{"compound": "TiZrLi4O6", "space_group": "C2", "method": "DFT-LDA", "remark": "doubtful: it includes the strain energy of another functional's geometry", "energy of mixing from Li2TiO3 and Li2ZrO3 in the C2/c structure [meV/atom]": 4.284}